## wurtzite-structure AlN with 33.3% of its cation sites occupied by La, (0001) film at -3% biaxial strain, one quasi-random Al32La16N48 cell, single domain
r2SCAN results
remark: not checked against measurements
elastic constant C11: 226 GPa
elastic constant C12: 134 GPa
elastic constant C13: 104 GPa
elastic constant C33: 200 GPa
elastic constant C44: 37 GPa

## the gas-phase reaction Si(CH3)3(OH) → Si(CH2)(CH3)2 + H2O
rev-vdW-DF2//PBE0-D3(BJ) results
remark: not checked against measurements
reaction enthalpy at 298 K: 296.3 kJ/mol

## amorphous InGaZnO_x (In/Ga/Zn molar ratio 3/1/2), O atom (bonded to 2 In and 1 Zn; 3.60 Å from the defect) at an O vacancy (charge 0; the missing O was bonded to 1 In, 1 Ga and 2 Zn; nearest metals Ga at 1.8 Å, Zn at 1.9 Å, Zn at 2.4 Å, In at 2.5 Å and In at 3.4 Å)
HSE06 on r²SCAN geometries results
remark: such values missed their lab check; a learned potential made the glass
quadrupole coupling C_Q of ¹⁷O: 5.79 MHz

## one boron atom incorporated on the titanium sublattice of C54-type TiSi₂ at 1.8 Å below the silicon-terminated (111) face, axes a < b < c, B relaxes off the site
rev-vdW-DF2 results
remark: this method missed its lab check on pure metals; the clean surface is partly reconstructed; a host atom moved far off its site; metastable, as the impurity lies lower away from the site
substitution energy (B taken from gaseous BH3 minus 3/2 H2, Ti returned to solid Ti): 2.92 eV

## methylated amorphous SiO2 (a model of SiOCH), with 2.8 Si-CH3 and 1.4 OH per nm², reaction O-H* + SiMe3(NEt2) → O-SiMe3* + HNEt2 (SiMe3(NEt2) = (diethylamino)trimethylsilane), 1.45 nm² cell
HSE06-D3(BJ)//r²SCAN+rVV10 results
remark: r2SCAN+rVV10 missed its lab check on barriers; one patch of a glass that a learned potential made; the slab may have a lower form
activation barrier (from the adsorbed state): 0.51 eV
transition-state energy (relative to the separated reactants): -0.41 eV

## amorphous HfO2 with 6.7 OH per nm², H2 adsorbed on a full inhibitor layer of butanethiol (bound by BuSH + OH* → C4H9S* + H2O; 3.3 per nm²), 1.19 nm² cell
r²SCAN+rVV10 results
remark: one patch of a glass that a learned potential made
shortest distance from the molecule's H to the surface's Hf: 3.21 Å
net Bader charge of the adsorbed molecule: -0.01 e

## amorphous In2O3, O atom (neighbours In at 2.20 Å (which has 5 O), In at 2.21 Å (4 O), In at 2.24 Å (5 O), In at 2.27 Å (5 O); 2.66 Å from the defect) at an O vacancy (charge +1; the missing O was bonded to 4 In; nearest metals In at 2.0 Å, In at 2.3 Å, In at 2.4 Å, In at 2.8 Å and In at 4.0 Å)
r2SCAN results
remark: a learned potential made the glass; it may ionize in a larger cell; this form is never the stable one in HSE06
net s spin on the atom (in its PAW sphere): 0.008 electrons
net p spin on the atom (in its PAW sphere): 0.048 electrons

## alpha-arsenic(III) telluride (C2/m), Si on the As site, on the 4i site with 6 Te neighbours at a mean 2.87 Å
r²SCAN+rVV10 with HSE06 band edges results
remark: this method missed its lab check
highest stable charge: 1 e
lowest stable charge: -1 e